First-principles data

Task: estimate the DD-RSH-CAM with spin-orbit coupling result for AlB2O6Y in P63/m, #176.
Answer: calculated electronic band gap 9.42 eV

Task: estimate the r²SCAN+rVV10 result for the iron palladium antimonide Fe3Pd2Sb10 in P21212, #18.
Answer: largest atomic magnetic moment 1.51 Bohr magnetons, volume magnetization μ_0M 0.00 T, Fermi-level spin polarization magnitude 0.00 % and magnetic energy difference ΔE = E_other − E_FM (lowest-energy other order) -41 meV per magnetic atom

Task: estimate the r²SCAN result for the indium molybdenum oxide In2MoO3 in P-1, #2.
Answer: formation energy -1.48 eV per atom

Q: What does r²SCAN+rVV10 give for the copper tantalum tungsten oxide CuTaWO7 in P21, #4?
A: The D_calc is 7.64 g/cc, the energy above the lowest-energy combination of other phases is 75 meV atom⁻¹, the atomization energy per atom is 6.21 eV per atom and the electronic DOS g(E_F) is 0.08 per eV per atom.